First-principles data

Compound; Functional; Remark; Result
non-crystalline SiScOxNy (Si:Sc = 80:20, O:N = 89:11); a learned potential; -; "mass density 2.551 g cm⁻³; atomic number density ρ_0 71.86 atoms/nm³; average cation coordination 4.256"
non-crystalline Zr0.6Y0.4O1.8; r2SCAN+rVV10; a learned potential made the glass; "mass density 5.392 g cm⁻³; E-modulus 128 GPa; average cation CN 6.50; avg. bond length 2.203 Å; formation energy E_f -3.75 eV per atom"
a-Fe0.56Co0.2Zr0.13B0.11; r2SCAN; a learned potential made the glass; "mass density 7.514 g cm⁻³; avg. bond length 2.594 Å; formation energy E_f 0.00597 eV per atom"
non-crystalline In0.38Sn0.24Al0.21Si0.17O1.705; r2SCAN+rVV10; a learned potential made the glass; "mass density 5.305 g cm⁻³; E-modulus 111 GPa; average cation CN 5.22; avg. bond length 1.998 Å; formation energy E_f -2.26 eV per atom"
amorphous Si83Zr9Al8 oxide; r2SCAN; a learned potential made the glass; dielectric constant κ (static) 4.32
non-crystalline Si0.66B0.29Ca0.05O1.805; r2SCAN+rVV10; a learned potential made the glass; "mass density 2.110 g cm⁻³; E-modulus 48.5 GPa; average cation CN 3.80; avg. bond length 1.620 Å; formation energy E_f -2.86 eV per atom"
amorphous Ge24Te76; r2SCAN with HSE06's shift; a learned potential made the glass; n (λ = 1550 nm) 4.216
non-crystalline SiHfAlLaOxNy (Si:Hf:Al:La = 34:29:22:15, O:N = 54:46); r2SCAN with HSE06's shift; a learned potential made the glass; "computed E_Tauc 3.96 eV; n (λ = 633 nm) 2.087"
non-crystalline Al0.57Y0.22Hf0.21O1.605; r2SCAN with HSE06's shift; a learned potential made the glass; "computed E_Tauc 5.77 eV; n (λ = 633 nm) 1.843"
non-crystalline SiAlOxNy (Si:Al = 72:28, O:N = 67:33); a learned potential; -; "mass density 2.690 g cm⁻³; atomic number density ρ_0 80.48 atoms/nm³; average cation coordination 4.06"
amorphous Si15Te85; r2SCAN with HSE06's shift; a learned potential made the glass; n (λ = 1550 nm) 4.200
non-crystalline Si0.25As0.28Se0.28S0.19; r2SCAN with HSE06's shift; a learned potential made the glass; n (λ = 1550 nm) 2.408